Calculated properties

formula  case  functional  remark  isotropic ¹⁹⁵Pt hyperfine coupling a [MHz]
cubic GaP  platinum at the gallium position (Pt_Ga), charge +1, spin 1, about Cs symmetry, nucleus: Pt with 4 P at 2.31 to 2.34 Å, part of the defect and with the most spin  r2SCAN on HSE06 geometries  transition-metal guests' couplings missed their lab check; the ground state is unsure; much of the isotropic part may be the PAW potential's error; the orbital term is left out, and may be large; in a test radical the isotropic part was over 25% off the all-electron value  -404
cubic diamond (C)  substitutional platinum (Pt_C), charge -1, spin 3/2, about Td symmetry, nucleus: Pt with 4 C at 1.88 Å, part of the defect and with the most spin  r2SCAN on HSE06 geometries  transition-metal guests' couplings missed their lab check; much of the isotropic part may be the PAW potential's error; the orbital term is left out, and may be large; in a test radical the isotropic part was over 25% off the all-electron value  -650
rutile (TiO2)  platinum at the titanium position (Pt_Ti), charge +2, spin 1, about C1 symmetry, nucleus: Pt with 6 O at 1.91 to 1.97 Å, part of the defect, 1.91 Å from the atom with the most spin  r2SCAN on HSE06 geometries  transition-metal guests' couplings missed their lab check; much of the isotropic part may be the PAW potential's error; the orbital term is left out, and may be large; in a test radical the isotropic part was over 25% off the all-electron value  -392
ZB GaAs  platinum at the gallium position (Pt_Ga), charge 0, spin 3/2, about Td symmetry, nucleus: Pt with 4 As at 2.44 Å, part of the defect and with the most spin  r2SCAN on HSE06 geometries  transition-metal guests' couplings missed their lab check; the ground state is unsure; much of the isotropic part may be the PAW potential's error; the orbital term is left out, and may be large; in a test radical the isotropic part was over 25% off the all-electron value  -339
corundum (Al2O3)  platinum at the aluminum position (Pt_Al), charge -2, spin 1/2, about C1 symmetry, nucleus: Pt with 3 O at 2.01 to 2.12 Å, part of the defect and with the most spin  r2SCAN on HSE06 geometries  transition-metal guests' couplings missed their lab check; this charge is never the stable one; much of the isotropic part may be the PAW potential's error; the orbital term is left out, and may be large; in a test radical the isotropic part was over 25% off the all-electron value  298